Computed values

TM gives neutral O at an interstitial site (Oᵢ) in Ag₁₄GaGe in Amm2, orthorhombic (32-atom cell) a DOS within ~0.4 eV of EF of 0.280 states/eV per atom.

r2SCAN gives a Ta substitutional on Nb (TaNb) (next to 5 Nb and 3 W) in Nb₄W₃ in R3̄m, rhombohedral (1 in 16) a DOS within ~0.4 eV of EF of 0.834 states/eV per atom.

PBEsol gives neutral antisite Pt on the Sc sublattice (PtSc) in Sc₃PtGa₅ in P6̄2m, hexagonal (27-atom cell) a DOS within ~0.4 eV of EF of 0.382 states/eV per atom.

HSEsol gives Hf3CoGe2 in Pnma a DOS within ~0.4 eV of EF of 0.427 states/eV per atom.

HSE06 predicts that Sc₃ZrO in Pm3̄m, cubic has a DOS within ~0.4 eV of EF of 1.076 states/eV per atom.

r²SCAN+rVV10 gives a neutral Co vacancy (VCo) (11-fold site) in CaCo₆Sb₄ in P6̄m2, hexagonal (33-atom cell) a DOS within ~0.4 eV of EF of 0.570 states/eV per atom, a spin polarisation near the Fermi level of -23.15 %, a cell spin magnetic moment of 16.82 μ_B and a largest on-site spin moment of 1.427 μ_B.

r²SCAN+rVV10 gives neutral antisite Ti on the Si sublattice (TiSi) in TiNi₂Si₂ in I4/mmm, tetragonal (25-atom cell) a DOS within ~0.4 eV of EF of 0.651 states/eV per atom.

HSE06 gives a Si substitutional on Ge (SiGe) (site 1 of 3) in La₂Cu₃MnGe₄ in C222, orthorhombic (1 in 12) a DOS within ~0.4 eV of EF of 0.220 states/eV per atom, a spin polarisation near the Fermi level of 18.40 %, a cell spin magnetic moment of 12.58 μ_B and a largest on-site spin moment of 4.208 μ_B.

PBEsol predicts that Mn₇As₃P in Amm2, orthorhombic has a DOS within ~0.4 eV of EF of 0.820 states/eV per atom, a spin polarisation near the Fermi level of -18.10 %, a largest on-site spin moment of 3.452 μ_B and an enthalpy of mixing ΔH_mix from the P6̄m2 end members Mn₇P₄ and Mn₇As₄ of 21.9 meV per atom.

r²SCAN-L predicts that a P substitutional on C (PC) (next to 1 Al) in Y₅Al₃C₄ in P4/mbm, tetragonal (1 in 16) has a DOS within ~0.4 eV of EF of 0.295 states/eV per atom.

HISS predicts that a neutral Hg vacancy (VHg) in HgGeTe in P3m1, trigonal (27-atom cell) has a DOS within ~0.4 eV of EF of 0.080 states/eV per atom.

v2-sregTM predicts that Ba3Pd4Au4 in I-42m (remark: doubtful: the average over energy may be far from the value at the Fermi level itself, and can even change the other way) has a DOS within ~0.4 eV of EF of 0.259 states/eV per atom.

MS1 gives Nb₂W₃MoC₆ in Pmm2, orthorhombic a DOS within ~0.4 eV of EF of 0.449 states/eV per atom.

PBEsol predicts that a Cl substitutional on O (ClO) (site 1 of 2) in TaTi₂O₆ in P4₂/mnm, tetragonal (1 in 24) has a DOS within ~0.4 eV of EF of 0.495 states/eV per atom, a spin polarisation near the Fermi level of 38.50 %, a cell spin magnetic moment of 4.271 μ_B and a largest on-site spin moment of 0.386 μ_B.

PBEsol predicts that a Cl substitutional on S (ClS) in Y₂SiS in I4₁/amd, tetragonal (10% Cl) has a DOS within ~0.4 eV of EF of 0.246 states/eV per atom.

PBEsol predicts that Mn substituting for Hf (14-fold site) in Hf3GaC in Cmcm (5.56% Mn) (remark: doubtful) has a DOS within ~0.4 eV of EF of 0.591 states/eV per atom, a cell spin magnetic moment of 2.532 μ_B and a largest on-site spin moment of 2.599 μ_B.